| Crystal | System | Functional | dNN(Ba–O) at q = +1 [Å] | Ba off-site displacement, q = +1 [Å] | dNN(Ba–O) at q = 0 [Å] | Ba off-site displacement, q = 0 [Å] | dNN(Ba–O) at q = -1 [Å] | Ba off-site displacement, q = -1 [Å] |
|---|---|---|---|---|---|---|---|---|
| cubic yttrium(III) oxide | Ba substitutional on Y (Ba_Y), substitutional site 8a, coordination number 6 with O ligands, mean bond length at the site 2.28 Å | hybrid DFT (HSE06) | 2.50 | 0.02 | 2.53 | 0.03 | 2.57 | 0.00 |